TaSiP, (100) film, about 8 Å thick (on the ordered crystal's own axes); PBEsol+SOC; electron work function: 4.75 eV
Sb2Te3 in Fdd2, tin-for-antimony substitution, 1/12 substitution; PBEsol (remark: doubtful); substitutional energy: -0.28 eV
MgMoF5 in C2/c, neutral fluorine vacancy (site 1 of 3), 28 atoms per supercell; PBEsol+DMFT (remark: not the ground state); largest lasting magnetic moment of any d shell in the paramagnetic regime: 2.874 μB; largest unscreened (instantaneous) d-shell local moment: 2.968 μB
NaAg3ZrSe2S2 in Cmm2; GAM; static dielectric constant κ: 8.2
CdZn2Te3 in C222_1, gallium-for-zinc substitution (site 2 of 2), 1/8 substitution; r2SCAN; lattice constant a: 6.327 Å; unit-cell edge length b: 18.72 Å; unit-cell edge length c: 6.312 Å; avg. dopant–NN distance (4 neighbors): 2.786 Å; relative change in volume per atom: 1.612 %
Rb2NaAsF6 in Fm-3m, Cd substituting for Na, 1 in 4; HSE06 (remark: doubtful); net spin magnetic moment per cell: 0.000 μB; largest single-site spin moment (m_max): 0.000 μB
Fe2P2O7 in C2/m, (010) surface plane, film thickness 12.0 Å; PBEsol (remark: doubtful: the gap is so narrow that the bands may be crossed or inverted); theoretical Eg: 0.04 eV
Ba2SrAg3O6 in C2/m; MACE-MPA-0 (machine-learned potential); G_VRH: 39.55 GPa; VRH-averaged elastic modulus E: 100.4 GPa; highest Γ-point phonon frequency of the simulation cell: 434.4 cm^-1; ΔE_mix vs. P4/mmm SrAgO2 and P4/mmm BaAgO2: 6.747 meV per atom; VRH Poisson's ratio: 0.270; polycrystalline longitudinal sound velocity: 4.418 km/s